Relaxed structures from a DFT study of MoCl2 adsorbed on Mo(110) precovered with 5.3 C per nm²

They can include metastable forms and reference structures, such as a clean host or a free molecule. Learned potentials proposed many of the starting structures, and made any amorphous part.

A slab (C6Cl2Mo65), relaxed in rev-vdW-DF2 with the first 32 atoms held:
73
Lattice="10.9074 0 0 -3.6358 10.2836 0 0 0 25" pbc="T T F"
Mo 0 0 6
Mo 2.727 0 6
Mo 5.454 0 6
Mo 8.181 0 6
Mo -0.909 2.571 6
Mo 1.818 2.571 6
Mo 4.545 2.571 6
Mo 7.272 2.571 6
Mo -1.818 5.142 6
Mo 0.909 5.142 6
Mo 3.636 5.142 6
Mo 6.363 5.142 6
Mo -2.727 7.713 6
Mo 0 7.713 6
Mo 2.727 7.713 6
Mo 5.454 7.713 6
Mo 0.909 1.285 8.226
Mo 3.636 1.285 8.226
Mo 6.363 1.285 8.226
Mo 9.089 1.285 8.226
Mo 0 3.856 8.226
Mo 2.727 3.856 8.226
Mo 5.454 3.856 8.226
Mo 8.181 3.856 8.226
Mo -0.909 6.427 8.226
Mo 1.818 6.427 8.226
Mo 4.545 6.427 8.226
Mo 7.272 6.427 8.226
Mo -1.818 8.998 8.226
Mo 0.909 8.998 8.226
Mo 3.636 8.998 8.226
Mo 6.363 8.998 8.226
Mo 1.818 2.571 10.448
Mo -1.831 5.182 10.389
Mo 3.644 5.157 10.412
Mo 6.381 5.162 10.449
Mo 2.738 7.698 10.437
Mo 8.169 7.728 10.437
Mo 1.831 10.244 10.389
Mo 4.526 10.264 10.449
Mo 7.264 10.268 10.412
Mo -0.896 2.571 10.492
Mo 4.531 2.571 10.492
Mo 7.271 2.571 10.499
Mo 0 7.713 10.469
Mo 5.454 7.713 10.464
Mo 2.728 0.007 10.577
Mo 0.908 5.134 10.577
Mo 5.869 1.108 12.594
Mo 8.743 1.128 12.634
Mo 0.751 1.317 12.604
Mo 2.885 3.825 12.605
Mo 5.8 4.014 12.634
Mo 8.674 4.034 12.594
C 4.432 2.498 12.72
C -0.797 2.643 12.72
Mo -0.959 6.445 12.679
Mo 4.563 6.436 12.657
Mo 1.858 6.452 12.694
Mo 7.305 6.496 12.732
Mo 3.603 8.93 12.732
Mo -1.858 8.974 12.694
Mo 0.959 8.981 12.679
Mo 6.344 8.99 12.656
C 7.271 2.571 12.888
Mo 3.193 1.059 13.57
Mo 0.443 4.083 13.57
C 1.818 2.571 13.913
C 0.499 5.969 14.069
C -0.499 9.456 14.069
Mo 5.455 7.713 14.597
Cl 7.343 6.404 15.243
Cl 3.565 9.02 15.243
